Computed values

## ScAlN2 (R3m, No. 160)
DFT (PBEsol) results
a: 3.249 Å
unit-cell edge length c: 16.18 Å
density: 3.366 g/cm³
nearest-neighbor distance averaged over all atoms: 1.948 Å
shortest center-to-vertex distance in the N coordination polyhedron: 1.896 Å
longest center-to-vertex distance in the N coordination polyhedron: 2.123 Å

## Ti7Cr2Ni9 (P-3)
DFT (PBE) results
a: 7.189 Å
unit-cell edge length c: 5.276 Å

## MgAl2S2Se2 (I41md, No. 109), +1.2% (001) biaxial strain
DFT (PBEsol) results
a: 7.461 Å
unit-cell edge length c: 10.31 Å
density: 3.477 g/cm³
nearest-neighbor distance averaged over all atoms: 2.465 Å
shortest center-to-vertex distance in the Mg coordination polyhedron: 2.435 Å
longest center-to-vertex distance in the Mg coordination polyhedron: 2.535 Å

## Pb2TiSnO6 (I4mm, No. 107)
r2SCAN meta-GGA results
a: 5.676 Å
unit-cell edge length c: 8.098 Å
density: 8.617 g/cm³
nearest-neighbor distance averaged over all atoms: 2.085 Å
shortest center-to-vertex distance in the O coordination polyhedron: 1.886 Å
longest center-to-vertex distance in the O coordination polyhedron: 2.056 Å